First-principles data

mBEEF run on ZnCoIr₂, (110) film, slab thickness of about 8 Å finished: work function φ = 5.2 eV
r2SCAN-L run on Sn₂InNi₈ (space group Immm), neutral vacancy on the Ni sublattice (V_Ni) (11-fold site), 33-atom supercell, elemental reference states (remark: doubtful: it includes the strain energy of another functional's geometry) finished: formation enthalpy = 0.7 eV
PBEsol run on ZnNiCoTi (space group F4̄3m) finished: average DOS within approximately ±0.2 eV of the Fermi level = 0.872 states/eV per atom, Fermi velocity averaged over the Fermi surface = 2.752 10⁵ m/s
HSE06 run on GaAlCu₂Se₂Te₂ (space group C2) finished: computed energy band gap = 1.5 eV